Q: What does GGA-PBEsol give for a neutral Al-on-Mo antisite in Mo2Al (P-3m1) (27-atom cell)?
A: The density of states within about 0.4 eV of the Fermi level is 0.495 states/eV per atom.

Q: What does GGA-PBEsol give for a zirconium-for-tantalum substitution (Zr_Ta) (site 2 of 4) in Ta₄Nb₄AsP₇ (Cm) (1 out of 8)?
A: The density of states within about 0.4 eV of the Fermi level is 0.333 states/eV per atom.